Simulation summary

r2SCAN gives MoV2Hf in Immm, orthorhombic a hafnium 5d density of states at the Fermi energy per eV per hafnium atom of 0.52, a vanadium 3d density of states at the Fermi energy per eV per vanadium atom of 1.27 and a molybdenum 4d density of states at the Fermi energy per eV per molybdenum atom of 0.48.

r2SCAN predicts that Hf2S3 in R-3, rhombohedral has a hafnium 5d density of states at the Fermi energy per eV per hafnium atom of 0.67 and a sulfur 3p density of states at the Fermi energy per eV per sulfur atom of 0.077.

r2SCAN predicts that θ-Ga2Cu has a copper 3d density of states at the Fermi energy per eV per copper atom of 0.085, a gallium 4s density of states at the Fermi energy per eV per gallium atom of 0.060 and a gallium 4p density of states at the Fermi energy per eV per gallium atom of 0.22.

r2SCAN gives Zn2BaGe2 in I4/mmm, tetragonal a barium 5d density of states at the Fermi energy per eV per barium atom of 0.13, a zinc 3d density of states at the Fermi energy per eV per zinc atom of 0.007, a germanium 4s density of states at the Fermi energy per eV per germanium atom of 0.013 and a germanium 4p density of states at the Fermi energy per eV per germanium atom of 0.20.

r2SCAN predicts that Pt4RhY in Cmmm, orthorhombic has an yttrium 4d density of states at the Fermi energy per eV per yttrium atom of 0.16, a platinum 5d density of states at the Fermi energy per eV per platinum atom of 0.48 and a rhodium 4d density of states at the Fermi energy per eV per rhodium atom of 0.88.

r2SCAN predicts that BiGa2In9 in P4/mmm, tetragonal has an indium 5s density of states at the Fermi energy per eV per indium atom of 0.13, an indium 5p density of states at the Fermi energy per eV per indium atom of 0.29, a gallium 4s density of states at the Fermi energy per eV per gallium atom of 0.11, a gallium 4p density of states at the Fermi energy per eV per gallium atom of 0.36, a bismuth 6s density of states at the Fermi energy per eV per bismuth atom of 0.052 and a bismuth 6p density of states at the Fermi energy per eV per bismuth atom of 0.54.

r2SCAN gives Ga8Ag3Er3 in Immm, orthorhombic an erbium 5d density of states at the Fermi energy per eV per erbium atom of 0.37, a silver 4d density of states at the Fermi energy per eV per silver atom of 0.046, a gallium 4s density of states at the Fermi energy per eV per gallium atom of 0.028 and a gallium 4p density of states at the Fermi energy per eV per gallium atom of 0.12.

r2SCAN predicts that ZrFeSi2 in Pnma has a zirconium 4d density of states at the Fermi energy per eV per zirconium atom of 0.30, an iron 3d density of states at the Fermi energy per eV per iron atom of 0.35 and a silicon 3p density of states at the Fermi energy per eV per silicon atom of 0.048.

r2SCAN gives RuMoHf2 in P4/mmm, tetragonal a hafnium 5d density of states at the Fermi energy per eV per hafnium atom of 0.46, a molybdenum 4d density of states at the Fermi energy per eV per molybdenum atom of 1.18 and a ruthenium 4d density of states at the Fermi energy per eV per ruthenium atom of 0.37.

r2SCAN gives Zr4C2BiS in P-6m2, hexagonal a zirconium 4d density of states at the Fermi energy per eV per zirconium atom of 0.44, a carbon 2p density of states at the Fermi energy per eV per carbon atom of 0.049, a bismuth 6s density of states at the Fermi energy per eV per bismuth atom of 0.020, a bismuth 6p density of states at the Fermi energy per eV per bismuth atom of 0.41 and a sulfur 3p density of states at the Fermi energy per eV per sulfur atom of 0.031.

r2SCAN gives In2Au2PdNiZr2 in P-4m2, tetragonal a zirconium 4d density of states at the Fermi energy per eV per zirconium atom of 0.79, a nickel 3d density of states at the Fermi energy per eV per nickel atom of 0.61, a palladium 4d density of states at the Fermi energy per eV per palladium atom of 0.20, a gold 5d density of states at the Fermi energy per eV per gold atom of 0.11, an indium 5s density of states at the Fermi energy per eV per indium atom of 0.021 and an indium 5p density of states at the Fermi energy per eV per indium atom of 0.29.

r2SCAN gives BiPt10Y in Pmmm, orthorhombic an yttrium 4d density of states at the Fermi energy per eV per yttrium atom of 0.25, a platinum 5d density of states at the Fermi energy per eV per platinum atom of 0.62, a bismuth 6s density of states at the Fermi energy per eV per bismuth atom of 0.010 and a bismuth 6p density of states at the Fermi energy per eV per bismuth atom of 0.50.

r2SCAN predicts that Sn2CoY in P-1, triclinic has an yttrium 4d density of states at the Fermi energy per eV per yttrium atom of 0.30, a cobalt 3d density of states at the Fermi energy per eV per cobalt atom of 0.45, a tin 5s density of states at the Fermi energy per eV per tin atom of 0.016 and a tin 5p density of states at the Fermi energy per eV per tin atom of 0.17.

r2SCAN predicts that CrRhIr2 in Ama2 has a chromium 3d density of states at the Fermi energy per eV per chromium atom of 1.02, a rhodium 4d density of states at the Fermi energy per eV per rhodium atom of 0.81 and an iridium 5d density of states at the Fermi energy per eV per iridium atom of 0.68.

r2SCAN predicts that YPd3S4 in Pm-3n has an yttrium 4d density of states at the Fermi energy per eV per yttrium atom of 0.025, a palladium 4d density of states at the Fermi energy per eV per palladium atom of 0.51 and a sulfur 3p density of states at the Fermi energy per eV per sulfur atom of 0.31.

r2SCAN predicts that silver subfluoride (Ag2F) in P-3m1, trigonal has a silver 4d density of states at the Fermi energy per eV per silver atom of 0.033 and a fluorine 2p density of states at the Fermi energy per eV per fluorine atom of 0.043.